Computed values

Crystal & Symmetry & System & Theory & Surface formation energy [J/m^2] \\
\hline
Hf8N & Pnnm, No. 58 & (111) surface plane & r²SCAN & 2.24 \\